First-principles data

According to DFT (r2SCAN), ScYGe3 (P6_3/mmc) has a calculated density of 5.55 g/cm^3, an energy above the convex hull of competing phases of 156 meV per atom, an atomisation energy per atom of 4.57 eV atom⁻¹ and a N(E_F) of 0.39 per eV per atom.

At the DFT (r2SCAN) level, CoNiSi (P63/mmc) shows a calculated density of 7.54 g/cm^3, an energy above the convex hull of competing phases of 34 meV per atom and a N(E_F) of 0.26 per eV per atom.

At the DFT (r2SCAN) level, Rh2Pd2CsO8 (P2_1/m) shows a calculated density of 4.93 g/cm^3, an energy above the convex hull of competing phases of 0 meV per atom, an atomisation energy per atom of 4.15 eV atom⁻¹ and a N(E_F) of 0.15 per eV per atom.

At the HSEsol level, InAg3Na20Ge8Se28 (P1) shows a calculated density of 4.03 g/cm^3.

Experiment gives CoSO4 (Cmcm) a density of 3.86 g/cm³ (α, 298 K, crystallographic). At the r²SCAN+U level, CoSO4 (Cmcm) shows a calculated density of 3.84 g/cm^3 and an energy above the convex hull of competing phases of -121 meV per atom.

At the DFT (r2SCAN) level, Be2Ir3Si (P-3m1) shows a calculated density of 15.01 g/cm^3, an energy above the convex hull of competing phases of -26 meV per atom, an atomisation energy per atom of 6.36 eV atom⁻¹ and a N(E_F) of 0.14 per eV per atom.

At the DFT (r2SCAN) level, MnRbN2 (Cmce) shows a calculated density of 4.11 g/cm^3, an energy above the convex hull of competing phases of 6 meV per atom, an atomisation energy per atom of 3.75 eV atom⁻¹ and a N(E_F) of 0.20 per eV per atom.

According to DFT (r2SCAN), TaAg3S4 (P-43n) has a calculated density of 5.88 g/cm^3, an energy above the convex hull of competing phases of 85 meV per atom and an atomisation energy per atom of 4.04 eV atom⁻¹.